Simulation summary

crystal  space group  case  method  remark  highest Γ-point phonon frequency [cm-1]
cubic ZrAuCuZn  #216  -  HSEsol  without LO-TO splitting  199
monoclinic Sr2Zn2In2Cd3Ga  #5  -  r²SCAN  without LO-TO splitting  188
Ga4Al3PAs6  R3m  -1.5% uniaxial strain along [0001]  PBEsol  without LO-TO splitting  406
cubic Tl3OI  #221  -  N12  without LO-TO splitting  51